DFT results

compound, space group, functional, remark, highest Γ-point phonon frequency [1/cm]
NbW8, I4/mmm, MACE-MPA-0 (machine-learned potential), without LO-TO splitting, 244
inverse perovskite InLa3O, -, BEEF-vdW, without LO-TO splitting, 315
AlCdGaPtSc4, R3m, MACE-MPA-0 (machine-learned potential), without LO-TO splitting, 253
Hf2TiNiSi4, Pmm2, PET-OMat-S (machine-learned potential), without LO-TO splitting, 387
Ag5Cu4Ge2Sb, P3m1, PET-OMat-S (machine-learned potential), without LO-TO splitting, 207
C6FI2N3O6, C2, rVV10, without LO-TO splitting, 1505
CuZn7, Fmmm, PBEsol, without LO-TO splitting, 214
Cd5STe6Zn2, Cm, Stillinger-Weber (force field), without LO-TO splitting, 395
PtPd3Fe4, I4/mmm, PET-OMat-S (machine-learned potential), without LO-TO splitting, 281
Mn4Mo5Ta, P4/mmm, PET-OMat-S (machine-learned potential), without LO-TO splitting, 242
HfMoN4Zr2, C2, MACE-MPA-0 (machine-learned potential), without LO-TO splitting, 493
AgCu3Sn5, I-4m2, PET-OMAD-S (machine-learned potential), without LO-TO splitting, 183
Co2NiPt, Pmmm, PET-OMat-S (machine-learned potential), without LO-TO splitting, 238
As2AuNa5, R-3m, MACE-MPA-0 (machine-learned potential), without LO-TO splitting, 200
BrCa3Cl2Sb, P4/mmm, BEEF-vdW, without LO-TO splitting, 243
C18H4Br4N4S4, P-1, PET-OMat-S+D3(BJ) (machine-learned potential), without LO-TO splitting, 3120
Mn4S3Se, P3m1, SevenNet-l3i5 (machine-learned potential), without LO-TO splitting, 279
N5Ti4W, I4/mmm, MACE-MPA-0 (machine-learned potential), without LO-TO splitting, 524
LiOTl, C2/m, MACE-MPA-0+D3(BJ) (machine-learned potential), without LO-TO splitting, 500
FLiSrTe, P4/nmm, PET-MAD-S 1.6+D3(BJ) (machine-learned potential), without LO-TO splitting, 402
Ti3TaTl2C2, P3m1, PET-MAD-S 1.6 (machine-learned potential), without LO-TO splitting, 608
Ge2O6Zr, P-31m, PBEsol, without LO-TO splitting, 744
HgZn4S5, I-4, PET-OMat-S+D3(BJ) (machine-learned potential), without LO-TO splitting, 329
MnReB8, P2/m, PET-OMat-S (machine-learned potential), without LO-TO splitting, 954